Calculated properties

We ran DD-r2SCAN + one-dimensional multiphonon theory with HSE06 coupling on Ca on Hf's site next to interstitial H in monoclinic HfO2 (P21/c) (net spin 1 μB at charge +2 and 0 μB at charge +1) (remark: the same atoms are lower as another defect; the host also self-traps holes; from an extrapolated curve; such values missed their lab check badly, and real capture can be far faster) and found that its hole-capture cross section of the +1 charge state at 300 K, direct multiphonon process is 3.3e-17 cm². When an O atom (bonded to 3 In and 1 Ga; 3.89 Å from the defect) at an O vacancy (charge 0; the missing O was bonded to 2 In and 1 Ga; nearest metals In at 1.7 Å, Ga at 1.9 Å, In at 2.4 Å, In at 3.4 Å and In at 3.4 Å) in amorphous In-Ga oxide (In:Ga = 2:1) is calculated with HSE06 on r2SCAN geometries (remark: such values missed their lab check; a learned potential made the glass; it may ionize in a larger cell), the oxygen-17 quadrupolar coupling C_Q is -3.49 MHz. We ran HSE06 on r2SCAN geometries on an O atom (of a hydroxyl; neighbours Ga at 1.92 Å (which has 4 O), Ga at 2.17 Å (5 O); H at 0.974 Å; 0.97 Å from the defect) at interstitial H (charge -1; as a hydroxyl; nearest metals Ga at 2.5 Å, Ga at 2.8 Å, Ga at 2.8 Å, Ga at 2.8 Å and Zn at 3.2 Å) in amorphous Ga-Zn oxide (Ga:Zn = 5:1) (remark: such values missed their lab check; a learned potential made the glass; metals trap two of the electrons) and found that its oxygen-17 quadrupolar coupling C_Q is 7.41 MHz and its quadrupolar asymmetry is 0.72. When Pd at the [1-100](11-22) STGB in hcp Ru (tilt axis [1-100], boundary plane (11-22)) (substituting for Ru 1.2 Å from the boundary plane, one solute atom per 0.95 nm²) is calculated with r²SCAN (remark: this method missed its lab check), the impurity segregation energy with respect to the substitutional position in bulk Ru (negative = attractive) is -0.13 eV. When a B-for-Si substitution complexed with a P-for-Si substitution (BSi–PSi) in zinc-blende silicon carbide (3C polytype, charge 0, Cs symmetry) is calculated with HSE06 at r2SCAN's lattice, the average distance between the defect P atom and 4 neighboring C atoms is 1.828 Å and the average distance between the defect B atom and 3 neighboring C atoms is 1.753 Å. We ran GGA-PBEsol on the band of the Si-O stretch of OH bonded to Si (2 modes per cell) at the reacting site before the step O-H* + (O)2Hf(NEtMe)2* → (O)3Hf(NEtMe)* + HNEtMe (earlier: Hf(NEtMe)4 binds at O-H and loses NEtMe as HNEtMe, then the grafted group loses NEtMe as HNEtMe to another O-H) on amorphous SiO2 surface model (OH coverage = 4.1 nm⁻²) (1.5 nm² cell) (remark: such values missed their lab check in r2SCAN+rVV10; one small patch, and a learned potential made the glass) and found that its harmonic freq. (intensity-weighted avg.) is 976 cm-1. We ran r2SCAN+rVV10 on SiH2(NHtBu)2 adsorbed on Si(100)-(2×1), with one NH2 and one H on each dimer, and every NH2 on the same side of the row (coverage 0.42 per nm², intact) and found that its closest H···N hydrogen-bonding contact from adsorbate N-H to the acceptor N is 2.09 Å and its maximum change in N–H bond length upon adsorption is 0.010 Å. When the surface reaction HCOOH* → CHOH* + O* over Rh(111) at a Me-amd coverage of 2.5 per nm² (1.57 nm² cell, Me-amd: N,N'-dimethylacetamidinate) is calculated with harmonic transition-state theory on r2SCAN+rVV10//rev-vdW-DF2 (remark: the same calculation in rev-vdW-DF2 missed its lab check on clean surfaces' barriers; the barrier may be too high, as the path starts above the reactants' lowest state; any barrier to entering the layer is left out; the slab's lower magnetic state isn't used), the log10 of the reactive sticking coefficient at 300 °C, neglecting site blocking by the layer is -4.3. When a Si atom (bonded to 4 O, and to N of the surface) of intact adsorbed Si(OEt)4 on TaN(100) (cubic, clean, distorted) (coverage 0.65 per nm²) is calculated with r2SCAN ΔSCF on r2SCAN+rVV10 geometries (remark: not checked against measurements; the thin slab distorts; the surface is metastable, as it has a lower form; the slab is probably too thin, so it may be 0.4 eV off; the hole is probably overscreened in this small cell), the core-level Si 2p3/2 binding-energy shift (relative to Si bonded to 4 O in gaseous Si(OEt)4, after adding the adsorbate-free surface's work function) is -1.02 eV and the final-state (screening) part of the Si 2p3/2 shift (relative to Si bonded to 4 O in gaseous Si(OEt)4, after adding the adsorbate-free surface's work function) is -2.54 eV. We ran r²SCAN on diffusion of Mg along a Σ9 (114)[1-10] symmetrical tilt grain boundary in body-centred cubic Mo (remark: this method missed its lab check; may depend on the cell's width) and found that its activation enthalpy of diffusion in the [1-10] direction, including any defect formation enthalpy is 3.03 eV, its activation energy difference relative to bulk diffusion, along the easiest direction is -1.28 eV and its lowest grain-boundary diffusion activation energy relative to bulk, including the segregation energy is -2.38 eV. When an Ag interstitial (Ag_i) in cubic magnesium cadmium telluride Mg3CdTe4 (P-43m) (an ordered alloy) is calculated with DD-RSH-CAM, the Ag–Te nearest-neighbour bond length for charge +1 is 2.84 Å. We ran r²SCAN on a Ga atom (with a share of the trapped electrons; neighbours O at 1.88, 1.94, 1.96 and 2.11 Å; nearest metal Ga at 2.56 Å; 1.87 Å from the defect) at an O vacancy holding one H (charge -1; as H on metal; the missing O was bonded to 3 Ga; nearest metals Ga at 1.5 Å, Ga at 1.9 Å, Ga at 2.0 Å, Zn at 2.5 Å and Zn at 3.4 Å) in a-GaZnO (Ga:Zn = 1:2) (remark: not checked against measurements; a learned potential made the glass; it may ionize in a larger cell; metals trap two of the electrons, and in HSE06 such forms are almost never as stable as charge +1; without the cell's charged background, about 0.2 eV higher per unit of positive charge; with the core hole its sign may differ) and found that its initial-state ΔBE(Ga 1s) vs. the Ga mean in the defect-free film is -0.35 eV and its ΔEB(Ga 1s, initial state) with respect to the same site in the defect-free cell is -0.31 eV.